Calculated properties

- TiAu4Zn3 (I4/mmm): r2SCAN calculated band gap 0.00 eV
- CS14 (R-3m), at 0.5 GPa: PBEsol+D3 calculated band gap 2.05 eV
- In6AsP5 (P31m), +3% shear strain between [11-20] and [1-100]: HSE06 calculated band gap 1.19 eV
- La2Cu2AlGa5 (Amm2): HSE06 calculated band gap 0.00 eV
- C10H6Te2 (P-1), at 0.5 GPa: MS0 calculated band gap 2.25 eV
- BaP2O4H4 (Ccce), +1% uniaxial strain along [001]: evGW0@r²SCAN calculated band gap 7.94 eV
- Cs2AlGaC4O12 (P-1), -1% uniaxial strain along [100]: PBEsol calculated band gap 4.13 eV
- Ti2ZrRuN4 (P-6m2), at 9 GPa: r²SCAN+SOC calculated band gap 0.00 eV